First-principles data

- VMoSi2Ge2 in Cm: DFT-LDA (remark: doubtful: it includes the strain energy of another functional's geometry) mixing enthalpy with respect to C2/m VMoSi₄ and C2/m VMoGe₄ 25.14 meV/atom
- Ge3 Mo1 Si1 V1 in Cm: MS-PBEl (remark: doubtful: it includes the strain energy of another functional's geometry) mixing enthalpy with respect to C2/m VMoSi₄ and C2/m VMoGe₄ 17.22 meV/atom